First-principles data

Crystal & Symmetry & System & Theory & Remark & Result \\
\hline
L12 FePt3 & - & - & r²SCAN & - & rigidity modulus 96 GPa; Young's modulus of elasticity 255 GPa \\
Zn2Be8Se7S3 & P1 & - & G0W0 with spin-orbit coupling & - & computed energy band gap 4.78 eV \\
Sr9Fe5WO21 & C2/m & neutral O vacancy & r2SCAN+U & - & net magnetic moment of the vacancy supercell relative to the pristine supercell 2 Bohr magnetons \\
Se5S (100) surface & C2 & - & r2SCAN+rVV10 & - & ionization potential 5.43 eV \\
SrMn4(PO4)6 & R-3 & - & HSE & - & average volume per atom 11.8 A^3/atom \\
Cs2NaYBr6 & I4/m & - & r2SCAN+U, at the excited state's structure & - & depth of the Ce³⁺ 5d level below the conduction band minimum 1.05 eV \\
Hf16Ni31HgAl16 & I-4m2 & - & DFT-LDA & - & ρ_calc 10.27 g cm⁻³; energy relative to competing phases 35 meV atom⁻¹; N(E_F) 0.70 per eV per atom \\
CsTi7Bi3 & P-3m1 & - & r2SCAN+rVV10 & - & compression modulus 46 GPa \\
AlMoO5 & C2/c & - & r2SCAN+U & - & compression modulus 49 GPa \\
Pt14AlGe & P4/mmm & - & r²SCAN & - & ρ_calc 19.38 g cm⁻³; energy relative to competing phases 28 meV atom⁻¹; cohesive energy 5.68 eV atom⁻¹; N(E_F) 1.16 per eV per atom \\
Sr4Hf3Si(BO3)8 & P-1 & - & r2SCAN+rVV10 & - & rigidity modulus 54 GPa; Young's modulus of elasticity 141 GPa \\
Ca12Sb3(BO3)4As & P6_3/mmc & - & r²SCAN & - & ρ_calc 3.35 g cm⁻³; energy relative to competing phases 3 meV atom⁻¹; cohesive energy 5.55 eV atom⁻¹ \\
BeCN2 & Pnma & - & r²SCAN & - & average volume per atom 9.4 A^3/atom \\
La2YMgO5Cl & P2_1/c & - & HSE & - & computed energy band gap 4.76 eV \\
MoCuIn26P26 & R3m & - & r2SCAN+rVV10 & - & ρ_calc 4.87 g cm⁻³; cohesive energy 3.42 eV atom⁻¹ \\
RbPdGa4Ge2 & P4/mmm & - & r2SCAN+rVV10 & - & net magnetic moment μ 0.00 μB/atom \\
NaBi3Se5 & C2/m & - & HSE & - & computed direct band gap 1.35 eV \\
Bi2S3 (100) surface & C2/m & - & r2SCAN+rVV10 & - & surface energy 0.20 J/m^2 \\
Ba3SiTe5 & I4/mcm & - & r²SCAN & - & average volume per atom 37.5 A^3/atom \\
Th3ZrNi4Sn4 & P-43m & - & r2SCAN+rVV10 & - & net magnetic moment μ 0.00 μB/atom \\
Cs2Hf11TaTe8 & Cmmm & - & r2SCAN+rVV10 & - & net magnetic moment μ 0.00 μB/atom \\
LiBaN & P4_2/mmc & - & r²SCAN & - & net magnetic moment μ 0.00 μB/atom \\
Mn4N3 & I4/mmm & - & r²SCAN & - & computed energy band gap 0.00 eV \\
RaTe & Fm-3m & - & HSE & - & computed direct band gap 2.80 eV; computed band-gap energy (incl. SOC) 2.24 eV \\
MgPtIn (111) surface & F-43m & - & r²SCAN & - & surface energy 0.88 J/m^2 \\
Fe4AlSb2 & I4/mcm & - & r²SCAN & - & ΔH_f 0.16 eV atom⁻¹ \\
SrPbW2O8 & I-4 & - & r2SCAN+rVV10 & - & net magnetic moment μ 0.00 μB/atom \\
Tl23Cu8MoBr48 & P-1 & - & r2SCAN+U+rVV10 & the magnetic order is undecided & largest site-resolved magnetic moment 2.29 Bohr magnetons; magnetisation μ_0M 0.01 T; energy of the lowest non-ferromagnetic order relative to the ferromagnetic state 0.0 meV per magnetic atom \\
Co5Pt4 & Cmcm & - & r²SCAN & - & rigidity modulus 77 GPa; Young's modulus of elasticity 208 GPa \\
K11CuSi12O12N12 & P1 & - & r2SCAN+rVV10 & - & net magnetic moment μ 0.00 μB/atom \\
NiAs-type TiAs & - & - & r2SCAN+rVV10 & - & ρ_calc 5.84 g cm⁻³; energy relative to competing phases 10 meV atom⁻¹; cohesive energy 5.06 eV atom⁻¹; N(E_F) 0.79 per eV per atom \\
Be3TeSe2 & P6_1 & - & a search for surface states (r2SCAN+rVV10) & may differ on a face or cut of like energy & computed total in-gap energy width of surface states 0.27 eV; computed extension of filled surface states into the gap from the valence band edge 0.00 eV; computed intrusion of empty surface bands into the bulk gap 0.27 eV \\